Simulation summary

crystal, space group, case, functional, remark, ω_max(Γ) [1/cm]
Be1 Cd1 Se4 Zn2, "R3m, rhombohedral", in the unit cell of BeCdZn2S4, r2SCAN meta-GGA, without LO-TO splitting, 603
Be1 H1 Sb1 Sr1, "P3m1, trigonal", "+3% [0001] uniaxial strain, lateral dimensions fixed", r2SCAN meta-GGA, without LO-TO splitting, 1470
Co1 Zr5, "P4/mmm, tetragonal", strained +3% in shear between [100] and [001], PET-OMat-S (machine-learned potential), without LO-TO splitting, 189
TiGeO4, Cmmm, on the lattice of HfGeO4, r2SCAN meta-GGA, without LO-TO splitting, 718
Sr1 Te2, "I4/mcm, tetragonal", -, r2SCAN meta-GGA, without LO-TO splitting, 181
O4 Ru1, "I-42m, tetragonal", -, vdW-DF3-opt2, without LO-TO splitting, 934
Mg1 Pt1 Ti1 Zn1, "F-43m, cubic", -, HSE12s, without LO-TO splitting, 301
ordered InAs0.8Sb0.2, "I-4m2, tetragonal", uniaxial [001] strain of +2.4%, PET-OMAD-S+D3(BJ) (machine-learned potential), without LO-TO splitting, 225
Rb2Zn2OSe2, C2/m, +2% uniaxial strain along [100], r2SCAN meta-GGA, without LO-TO splitting, 625
Cs1 Ir1 S2, "P-3m1, trigonal", -, DFT (PBEsol), without LO-TO splitting, 340
Sn2Ge3SeTe4, R3m, -, rVV10, without LO-TO splitting, 163
GaAl4As3Bi2, R3m, -, DFT (PBEsol), without LO-TO splitting, 347